Calculated properties

Au3InSr4N4 in I4mm, no. 107; PBEsol (remark: doubtful: the cell and its end members may not have kept one structure); energy of mixing from SrInN and SrAuN in the P4/nmm structure -25.25 meV/atom
AuIn3Sr4N4 in I4mm, no. 107; HSE06 (remark: doubtful: it includes the strain energy of another functional's geometry); energy of mixing from SrInN and SrAuN in the P4/nmm structure -24.85 meV/atom